Simulation summary

FePdIrO6 (P-31c) was studied in r2SCAN+U, where its states at the Fermi level per eV per atom of its element (Fe 3d) equals 0.064, its states at the Fermi level per eV per atom of its element (Pd 4d) equals 0.30, its states at the Fermi level per eV per atom of its element (Ir 5d) equals 0.63 and its states at the Fermi level per eV per atom of its element (O 2p) equals 0.21.
Within r2SCAN+U, NaCuCoF5 (P-1) is found to have a hole mass (at 17° from the normal to the ac plane) of 2.0 m_e, a hole mass (at 13° from c) of 9.0 m_e and a hole mass (at 17° from the normal to the bc plane) of 13 m_e.
HgV2Te4 (C2/m, monoclinic) was studied in r2SCAN+rVV10, where its mean Bader charge (Hg) equals 0.15 e, its mean Bader charge (V) equals 1.12 e and its mean Bader charge (Te) equals -0.60 e.
Zr8Pd3Ag (P4/mmm, tetragonal) was studied in r2SCAN, where its field gradient Vzz (Ag) equals -6.56 ×10²¹ V/m² and its field gradient's asymmetry (Ag) equals 0.00.
Mg2SeS (R-3m, rhombohedral) was studied in GW (G0W0 from r2SCAN), where its calculated band gap equals 3.87 eV.
Ba3Rh2ZrO9 (P63/mmc, hexagonal) was studied in r2SCAN, where its mean spins with what they induce (Rh) equals 1 μB.
Within r2SCAN+rVV10, C24H28N4O4 (P-1) is found to have a distance to the next valence band of 0.46 eV.
PtPTe (Pbcn, orthorhombic) was studied in r2SCAN+rVV10, where its electron effective mass equals 0.99 m_e.
Within r2SCAN, Ca3Ag2Zn (P4/mmm, tetragonal) is found to have a resistivity times mean free path along worst axis of 10.5 ×10⁻¹⁶ Ω m².
Within r2SCAN, LaMn2Si2B (P4/mmm) (remark: metallic, and in good metals electrons carry most of the heat) is found to have a bulk over shear modulus of 1.26, a longitudinal sound speed of 6.39 km/s, a transverse sound speed of 3.97 km/s, a mean sound speed of 4.37 km/s, a Debye temperature of 520 K and a minimum lattice thermal conductivity of 1.3 W/(m K).
Within r2SCAN, SrZnOTe (Cmc21, orthorhombic) is found to have a formation energy of -1.79 eV/atom.
AmTiSi3O9 (P-6c2, hexagonal) was studied in r2SCAN+U, where its electrons per atom (filled shells, Si 3p) equals 0.9, its band centre from the Fermi level (filled shells, Si 3p) equals -7.94 eV, its electrons per atom (filled shells, O 2p) equals 5.1 and its band centre from the Fermi level (filled shells, O 2p) equals -6.16 eV.
Within r2SCAN, KLaCr2O8 (P21/c, monoclinic) is found to have an electrons per atom (filled shells, Cr 3d) of 3.9, a band centre from the valence band top (filled shells, Cr 3d) of -3.52 eV, an electrons per atom (filled shells, O 2p) of 4.7 and a band centre from the valence band top (filled shells, O 2p) of -1.94 eV.
Within r2SCAN+U, Ac2FePuO8 (P-1, triclinic) is found to have a magnetisation of 0.25 T.
Fe3Co5 (P4/mmm, tetragonal) was studied in r2SCAN, where its width of hyperbolic range equals 0.00 eV and its mean interband ε2 from 800 to 2500 nm equals 13.
Within r2SCAN, Rh7Ir5 (Cmmm, orthorhombic) is found to have an interband ε2 (0.5 eV) of 138, an interband ε2 (0.75 eV) of 76, an interband ε2 (1 eV) of 56, an interband ε2 (1.25 eV) of 49, an interband ε2 (1.5 eV) of 47 and an interband ε2 (2 eV) of 36.
La2ScAu3Ge4 (P-4m2, tetragonal) was studied in r2SCAN, where its electrons per atom (filled shells, Au 5d) equals 9.5, its band centre from the Fermi level (filled shells, Au 5d) equals -5.57 eV, its electrons per atom (filled shells, Ge 4s) equals 1.5, its band centre from the Fermi level (filled shells, Ge 4s) equals -8.80 eV, its electrons per atom (filled shells, Ge 4p) equals 3.0 and its band centre from the Fermi level (filled shells, Ge 4p) equals -3.29 eV.
Fe2AlSi (P4/mmm) was studied in r2SCAN, where its mean spins with what they induce (Fe) equals 0.19 μB.
ScGeTaO6 (P42nm, tetragonal) was studied in r2SCAN, where its shear modulus equals 115 GPa, its Young's modulus equals 296 GPa, its Poisson ratio equals 0.28, its density equals 6.64 g/cm³, its hydrostatic bulk modulus equals 222 GPa and its universal anisotropy index equals 1.2.
K2Ge3Br8 (C2/m, monoclinic) was studied in r2SCAN + SOC, where its valence spin splitting equals 0.00 meV, its valence spin splitting coefficient α equals 0.00 eV Å, its conduction spin splitting equals 0.00 meV and its conduction spin splitting coefficient α equals 0.00 eV Å.
ErFe4Ge2 (Pnnm, orthorhombic) was studied in r2SCAN, where its mean Bader charge (Er) equals 1.59 e, its mean Bader charge (Fe) equals 0.03 e and its mean Bader charge (Ge) equals -0.86 e.
Sr2CaPbBr8 (P2/m, monoclinic) was studied in r2SCAN+rVV10, where its electrons per atom (filled shells, Pb 6s) equals 2.0, its band centre from the valence band top (filled shells, Pb 6s) equals -6.27 eV, its electrons per atom (filled shells, Pb 6p) equals 1.3, its electrons per atom (filled shells, Br 4p) equals 5.7 and its band centre from the valence band top (filled shells, Br 4p) equals -1.51 eV.
Rb2Ni2USe4 (P-1, triclinic) was studied in r2SCAN+rVV10, where its magnetic moment equals 0.00 μB/atom.
Within r2SCAN, Lu5Sn3O (I4/mcm, tetragonal) is found to have an electrons per atom (filled shells, Sn 5p) of 3.2, a band centre from the Fermi level (filled shells, Sn 5p) of -2.52 eV, an electrons per atom (filled shells, O 2p) of 4.8 and a band centre from the Fermi level (filled shells, O 2p) of -6.45 eV.